Task: estimate the r2SCAN+rVV10//rev-vdW-DF2 result for the CHCCO adsorbate on Rh(100) (remark: the same calculation in rev-vdW-DF2 missed its lab check).
Answer: ΔEf (vs. CH4(g), H2O(g), H2(g)) 3.73 eV